Relaxed structures from a DFT study of PH3 adsorbed on hydroxylated α-Al2O3(1-102), with 4.1 terminal OH and 4.1 bridging OH per nm²

They can include metastable forms and reference structures, such as a clean host or a free molecule. Learned potentials proposed many of the starting structures, and made any amorphous part.

A slab (Al60H23O100P), relaxed in r2SCAN+rVV10 with the first 65 atoms held:
184
Lattice="10.7983 0 0 0.6738 11.2722 0 0 0 30" pbc="T T F"
H 9.309 0.597 5
H 5.128 2.852 5.002
H 0.938 5.106 5
H 7.551 7.364 5.001
H 3.372 9.616 5.002
O 9.184 0.006 5.743
O 5 2.26 5.744
O 0.815 4.515 5.743
O 7.428 6.771 5.744
O 3.245 9.024 5.744
H 6.199 1.309 6.363
H 2.016 3.564 6.362
H 8.631 5.818 6.363
H 4.444 8.073 6.362
H 11.059 10.328 6.363
O 6.59 0.655 7.027
O 2.405 2.909 7.026
O 9.019 5.164 7.027
O 4.834 7.418 7.027
O 0.65 9.673 7.026
O 1.938 0.255 7.116
O 8.552 2.51 7.116
O 4.368 4.764 7.116
O 10.981 7.018 7.116
O 6.796 9.273 7.116
Al 8.48 0.653 7.254
Al 4.296 2.907 7.255
Al 10.91 5.162 7.255
Al 6.725 7.416 7.255
Al 2.541 9.671 7.255
Al 1.013 1.689 7.575
Al 7.627 3.944 7.575
Al 3.443 6.198 7.575
Al 10.056 8.452 7.575
Al 5.872 10.707 7.576
O 10.252 0.896 8.113
O 4.387 1.123 8.067
O 6.068 3.151 8.114
O 0.202 3.378 8.067
O 1.883 5.405 8.114
O 6.816 5.633 8.067
O 8.497 7.659 8.114
O 2.631 7.887 8.067
O 4.312 9.914 8.114
O 9.245 10.141 8.067
Al 2.867 0.288 8.807
Al 9.481 2.543 8.807
Al 5.297 4.797 8.807
Al 1.112 7.052 8.807
Al 7.726 9.306 8.807
Al 6.195 1.466 8.877
Al 2.01 3.721 8.877
Al 8.624 5.976 8.878
Al 4.439 8.23 8.877
Al 11.053 10.484 8.877
O 7.992 1.322 9.22
O 1.819 1.793 9.235
O 3.807 3.576 9.22
O 8.433 4.047 9.235
O 10.421 5.831 9.22
O 4.249 6.301 9.235
O 6.236 8.085 9.22
O 10.862 8.556 9.235
O 2.051 10.34 9.22
O 6.678 10.811 9.236
O 10.095 2.152 10.536
O 5.911 4.408 10.536
O 1.726 6.664 10.536
O 8.338 8.919 10.541
O 4.158 11.172 10.538
O 5.493 1.72 10.558
O 1.308 3.977 10.556
O 7.921 6.233 10.559
O 3.737 8.486 10.557
O 10.35 10.738 10.558
Al 8.586 0.922 10.901
Al 1.106 2.058 10.93
Al 4.405 3.177 10.9
Al 7.72 4.314 10.93
Al 11.015 5.433 10.9
Al 3.535 6.571 10.928
Al 6.836 7.695 10.905
Al 10.143 8.825 10.93
Al 2.647 9.943 10.901
Al 5.969 11.076 10.933
O 7.099 0.092 11.637
O 1.232 0.347 11.612
O 2.914 2.348 11.63
O 7.844 2.601 11.609
O 9.525 4.603 11.628
O 3.661 4.857 11.608
O 5.342 6.86 11.629
O 10.273 7.113 11.61
O 1.156 9.114 11.632
O 6.093 9.368 11.622
Al 3.046 0.635 12.309
Al 6.355 1.769 12.346
Al 9.651 2.889 12.306
Al 2.17 4.027 12.334
Al 5.469 5.147 12.305
Al 8.78 6.285 12.34
Al 1.28 7.401 12.306
Al 4.602 8.534 12.342
Al 7.896 9.658 12.339
Al 11.214 10.787 12.344
O 4.853 0.537 12.711
O 9.45 0.972 12.682
O 0.662 2.799 12.699
O 5.266 3.228 12.68
O 7.274 5.052 12.702
O 1.08 5.483 12.679
O 3.09 7.305 12.701
O 7.696 7.742 12.692
O 9.707 9.563 12.715
O 3.51 9.992 12.681
O 2.325 0.904 14
O 6.955 1.379 14.027
O 8.932 3.16 13.995
O 2.764 3.631 14.019
O 4.751 5.411 13.997
O 9.379 5.882 14.02
O 0.563 7.665 13.999
O 5.194 8.141 14.023
O 1.012 10.4 14.03
O 7.214 9.918 14.052
Al 5.485 0.129 14.448
Al 8.747 1.22 14.361
Al 1.278 2.407 14.425
Al 4.56 3.485 14.355
Al 7.884 4.662 14.429
Al 0.378 5.739 14.355
Al 3.704 6.91 14.425
Al 7.004 8.022 14.383
Al 10.296 9.162 14.447
Al 2.811 10.249 14.356
O 4.685 1.809 15.12
O 0.51 4.059 15.123
O 7.115 6.31 15.128
O 2.93 8.564 15.119
O 10.559 1.584 15.152
O 6.368 3.829 15.172
O 2.184 6.081 15.166
O 8.8 8.315 15.198
O 4.61 10.589 15.174
O 9.562 10.829 15.162
Al 9.748 3.265 15.638
Al 3.137 1.009 15.652
Al 5.557 5.518 15.655
Al 1.374 7.765 15.652
Al 8.026 10.023 15.845
Al 6.449 2.05 15.973
Al 2.278 4.298 15.976
Al 8.891 6.544 15.972
Al 4.685 8.8 15.967
Al 11.329 11.049 15.954
O 6.355 0.208 16.128
O 2.202 2.438 16.127
O 8.821 4.688 16.116
O 4.617 6.941 16.12
O 11.253 9.193 16.118
O 8.353 2.05 16.212
O 4.165 4.296 16.208
O 10.783 6.546 16.21
O 6.555 8.776 16.211
O 2.415 11.065 16.222
H 8.745 1.417 16.873
H 4.557 3.643 16.869
H 0.367 5.894 16.874
H 6.893 8.107 16.864
H 2.806 10.396 16.871
O 9.984 0.374 17.511
O 5.767 2.7 17.501
O 1.586 4.941 17.497
O 8.203 7.112 17.527
O 3.996 9.435 17.498
H 10.603 0.709 18.162
H 5.598 2.076 18.208
H 8.068 6.434 18.191
H 3.817 8.8 18.193
H 1.501 4.359 18.252
P 8.62 9.865 18.291
H 9.765 9.259 18.823
H 7.619 9.211 19.038
H 8.618 11.089 18.985

A slab (Al60H23O100P), relaxed in r2SCAN+rVV10 with the first 65 atoms held:
184
Lattice="10.7983 0 0 0.6738 11.2722 0 0 0 30" pbc="T T F"
H 9.309 0.597 5
H 5.128 2.852 5.002
H 0.938 5.106 5
H 7.551 7.364 5.001
H 3.372 9.616 5.002
O 9.184 0.006 5.743
O 5 2.26 5.744
O 0.815 4.515 5.743
O 7.428 6.771 5.744
O 3.245 9.024 5.744
H 6.199 1.309 6.363
H 2.016 3.564 6.362
H 8.631 5.818 6.363
H 4.444 8.073 6.362
H 11.059 10.328 6.363
O 6.59 0.655 7.027
O 2.405 2.909 7.026
O 9.019 5.164 7.027
O 4.834 7.418 7.027
O 0.65 9.673 7.026
O 1.938 0.255 7.116
O 8.552 2.51 7.116
O 4.368 4.764 7.116
O 10.981 7.018 7.116
O 6.796 9.273 7.116
Al 8.48 0.653 7.254
Al 4.296 2.907 7.255
Al 10.91 5.162 7.255
Al 6.725 7.416 7.255
Al 2.541 9.671 7.255
Al 1.013 1.689 7.575
Al 7.627 3.944 7.575
Al 3.443 6.198 7.575
Al 10.056 8.452 7.575
Al 5.872 10.707 7.576
O 10.252 0.896 8.113
O 4.387 1.123 8.067
O 6.068 3.151 8.114
O 0.202 3.378 8.067
O 1.883 5.405 8.114
O 6.816 5.633 8.067
O 8.497 7.659 8.114
O 2.631 7.887 8.067
O 4.312 9.914 8.114
O 9.245 10.141 8.067
Al 2.867 0.288 8.807
Al 9.481 2.543 8.807
Al 5.297 4.797 8.807
Al 1.112 7.052 8.807
Al 7.726 9.306 8.807
Al 6.195 1.466 8.877
Al 2.01 3.721 8.877
Al 8.624 5.976 8.878
Al 4.439 8.23 8.877
Al 11.053 10.484 8.877
O 7.992 1.322 9.22
O 1.819 1.793 9.235
O 3.807 3.576 9.22
O 8.433 4.047 9.235
O 10.421 5.831 9.22
O 4.249 6.301 9.235
O 6.236 8.085 9.22
O 10.862 8.556 9.235
O 2.051 10.34 9.22
O 6.678 10.811 9.236
O 10.095 2.155 10.536
O 5.909 4.41 10.541
O 1.729 6.663 10.538
O 8.34 8.916 10.536
O 4.156 11.172 10.536
O 5.492 1.724 10.558
O 1.308 3.978 10.557
O 7.92 6.229 10.559
O 3.738 8.483 10.558
O 10.351 10.74 10.556
Al 8.585 0.924 10.9
Al 1.105 2.062 10.928
Al 4.407 3.186 10.905
Al 7.714 4.316 10.93
Al 11.017 5.434 10.901
Al 3.54 6.567 10.933
Al 6.83 7.685 10.901
Al 10.149 8.821 10.93
Al 2.649 9.941 10.9
Al 5.964 11.078 10.93
O 7.096 0.094 11.628
O 1.232 0.349 11.608
O 2.913 2.351 11.629
O 7.843 2.604 11.61
O 9.525 4.605 11.632
O 3.664 4.859 11.621
O 5.343 6.855 11.637
O 10.275 7.11 11.612
O 1.159 9.111 11.629
O 6.088 9.364 11.609
Al 3.039 0.638 12.304
Al 6.351 1.776 12.34
Al 9.649 2.892 12.306
Al 2.173 4.025 12.341
Al 5.467 5.149 12.339
Al 8.784 6.278 12.344
Al 1.291 7.399 12.308
Al 4.599 8.532 12.345
Al 7.895 9.652 12.306
Al 11.213 10.79 12.334
O 4.845 0.543 12.701
O 9.449 0.974 12.678
O 0.66 2.796 12.701
O 5.267 3.233 12.692
O 7.278 5.054 12.715
O 1.081 5.482 12.681
O 3.098 7.3 12.711
O 7.694 7.735 12.682
O 9.705 9.562 12.699
O 3.51 9.992 12.68
O 2.322 0.902 13.997
O 6.95 1.373 14.019
O 8.932 3.156 13.998
O 2.765 3.632 14.023
O 9.382 5.891 14.03
O 0.569 7.667 14
O 5.2 8.142 14.027
O 7.176 9.923 13.994
O 1.008 10.394 14.019
O 4.785 5.408 14.052
Al 5.455 0.153 14.429
Al 8.747 1.23 14.355
Al 1.274 2.401 14.425
Al 4.575 3.513 14.383
Al 7.867 4.653 14.447
Al 0.382 5.74 14.355
Al 3.729 6.892 14.448
Al 6.992 7.983 14.361
Al 10.32 9.17 14.425
Al 2.805 10.248 14.355
O 4.686 1.801 15.127
O 0.501 4.055 15.119
O 2.929 8.572 15.12
O 9.553 10.822 15.123
O 10.553 1.571 15.166
O 6.372 3.806 15.198
O 2.181 6.08 15.174
O 7.133 6.32 15.162
O 8.803 8.348 15.152
O 4.613 10.593 15.171
Al 7.992 10.028 15.638
Al 3.127 1.009 15.655
Al 9.743 3.256 15.652
Al 1.381 7.772 15.652
Al 5.596 5.514 15.845
Al 6.462 2.035 15.972
Al 2.256 4.291 15.967
Al 8.9 6.54 15.954
Al 4.694 8.813 15.973
Al 11.321 11.061 15.976
O 6.391 0.179 16.116
O 2.188 2.432 16.119
O 8.824 4.684 16.117
O 4.6 6.972 16.128
O 11.245 9.201 16.126
O 8.353 2.037 16.21
O 4.127 4.266 16.21
O 10.784 6.556 16.222
O 6.597 8.813 16.211
O 2.41 11.059 16.207
H 8.737 1.385 16.873
H 4.465 3.598 16.863
H 0.377 5.887 16.871
H 6.99 8.179 16.873
H 2.802 10.406 16.869
O 9.955 0.433 17.496
O 5.771 2.604 17.526
O 1.567 4.926 17.498
O 8.226 7.137 17.511
O 4.012 9.463 17.501
H 5.631 1.926 18.189
H 1.388 4.291 18.194
H 8.842 7.471 18.164
H 3.842 8.839 18.208
P 6.191 5.358 18.29
H 10.545 11.124 18.252
H 7.337 4.751 18.82
H 5.192 4.703 19.039
H 6.189 6.581 18.985

A slab (Al60H23O100P), relaxed in r2SCAN+rVV10 with the first 65 atoms held:
184
Lattice="10.7983 0 0 0.6738 11.2722 0 0 0 30" pbc="T T F"
H 9.309 0.597 5
H 5.128 2.852 5.002
H 0.938 5.106 5
H 7.551 7.364 5.001
H 3.372 9.616 5.002
O 9.184 0.006 5.743
O 5 2.26 5.744
O 0.815 4.515 5.743
O 7.428 6.771 5.744
O 3.245 9.024 5.744
H 6.199 1.309 6.363
H 2.016 3.564 6.362
H 8.631 5.818 6.363
H 4.444 8.073 6.362
H 11.059 10.328 6.363
O 6.59 0.655 7.027
O 2.405 2.909 7.026
O 9.019 5.164 7.027
O 4.834 7.418 7.027
O 0.65 9.673 7.026
O 1.938 0.255 7.116
O 8.552 2.51 7.116
O 4.368 4.764 7.116
O 10.981 7.018 7.116
O 6.796 9.273 7.116
Al 8.48 0.653 7.254
Al 4.296 2.907 7.255
Al 10.91 5.162 7.255
Al 6.725 7.416 7.255
Al 2.541 9.671 7.255
Al 1.013 1.689 7.575
Al 7.627 3.944 7.575
Al 3.443 6.198 7.575
Al 10.056 8.452 7.575
Al 5.872 10.707 7.576
O 10.252 0.896 8.113
O 4.387 1.123 8.067
O 6.068 3.151 8.114
O 0.202 3.378 8.067
O 1.883 5.405 8.114
O 6.816 5.633 8.067
O 8.497 7.659 8.114
O 2.631 7.887 8.067
O 4.312 9.914 8.114
O 9.245 10.141 8.067
Al 2.867 0.288 8.807
Al 9.481 2.543 8.807
Al 5.297 4.797 8.807
Al 1.112 7.052 8.807
Al 7.726 9.306 8.807
Al 6.195 1.466 8.877
Al 2.01 3.721 8.877
Al 8.624 5.976 8.878
Al 4.439 8.23 8.877
Al 11.053 10.484 8.877
O 7.992 1.322 9.22
O 1.819 1.793 9.235
O 3.807 3.576 9.22
O 8.433 4.047 9.235
O 10.421 5.831 9.22
O 4.249 6.301 9.235
O 6.236 8.085 9.22
O 10.862 8.556 9.235
O 2.051 10.34 9.22
O 6.678 10.811 9.236
O 10.096 2.154 10.537
O 5.911 4.408 10.538
O 1.727 6.663 10.537
O 8.34 8.917 10.537
O 4.155 11.172 10.537
O 5.492 1.722 10.558
O 1.308 3.976 10.558
O 7.921 6.23 10.558
O 3.737 8.485 10.557
O 10.351 10.74 10.557
Al 8.588 0.925 10.901
Al 1.106 2.06 10.93
Al 4.403 3.179 10.901
Al 7.72 4.314 10.93
Al 11.017 5.434 10.901
Al 3.535 6.569 10.93
Al 6.832 7.688 10.901
Al 10.149 8.823 10.93
Al 2.647 9.942 10.901
Al 5.964 11.078 10.931
O 7.097 0.094 11.631
O 1.232 0.348 11.611
O 2.913 2.349 11.63
O 7.845 2.602 11.611
O 9.527 4.603 11.63
O 3.661 4.857 11.612
O 5.342 6.857 11.63
O 10.275 7.111 11.611
O 1.157 9.111 11.63
O 6.09 9.366 11.611
Al 3.039 0.636 12.311
Al 6.355 1.772 12.341
Al 9.653 2.891 12.31
Al 2.171 4.027 12.341
Al 5.468 5.145 12.311
Al 8.785 6.281 12.341
Al 1.284 7.399 12.311
Al 4.6 8.535 12.341
Al 7.897 9.654 12.31
Al 11.214 10.79 12.341
O 4.847 0.543 12.705
O 9.45 0.975 12.684
O 0.663 2.797 12.705
O 5.266 3.229 12.685
O 7.276 5.051 12.705
O 1.081 5.483 12.684
O 3.092 7.306 12.705
O 7.694 7.737 12.683
O 9.706 9.561 12.704
O 3.51 9.992 12.684
O 2.324 0.904 14.005
O 6.951 1.378 14.024
O 8.939 3.159 14.005
O 2.767 3.631 14.023
O 4.755 5.412 14.007
O 9.381 5.884 14.021
O 0.57 7.667 14.005
O 5.197 8.139 14.022
O 7.182 9.922 14.003
O 1.012 10.394 14.022
Al 5.46 0.149 14.435
Al 8.749 1.229 14.364
Al 1.278 2.407 14.436
Al 4.563 3.486 14.365
Al 7.892 4.663 14.436
Al 0.378 5.74 14.365
Al 3.706 6.915 14.437
Al 6.993 7.993 14.364
Al 10.319 9.17 14.435
Al 2.807 10.247 14.364
O 4.69 1.801 15.128
O 0.507 4.055 15.13
O 7.121 6.31 15.129
O 2.935 8.564 15.129
O 9.549 10.819 15.129
O 10.557 1.573 15.176
O 6.373 3.828 15.181
O 2.186 6.082 15.176
O 8.8 8.338 15.167
O 4.614 10.591 15.175
Al 3.13 1.006 15.664
Al 9.747 3.26 15.663
Al 5.563 5.519 15.668
Al 1.376 7.771 15.666
Al 7.99 10.022 15.665
Al 6.462 2.039 15.977
Al 2.276 4.299 15.989
Al 8.889 6.559 15.992
Al 4.707 8.807 15.989
Al 11.319 11.061 15.988
O 6.39 0.184 16.122
O 2.207 2.442 16.125
O 8.821 4.695 16.124
O 4.634 6.95 16.124
O 11.248 9.205 16.124
O 8.352 2.041 16.212
O 4.169 4.296 16.217
O 10.781 6.551 16.215
O 6.597 8.804 16.215
O 2.412 11.06 16.215
H 8.742 1.389 16.879
H 4.551 3.641 16.877
H 0.37 5.9 16.883
H 6.985 8.155 16.887
H 2.801 10.406 16.879
O 9.943 0.44 17.498
O 5.768 2.668 17.505
O 1.579 4.95 17.499
O 8.183 7.211 17.491
O 4.004 9.455 17.498
H 5.601 2.037 18.207
H 3.886 8.867 18.245
H 10.493 11.127 18.246
H 1.463 4.371 18.253
H 8.208 6.675 18.288
H 9.841 3.43 18.656
H 7.762 3.498 18.66
P 8.825 4.226 19.249
H 8.828 3.471 20.453
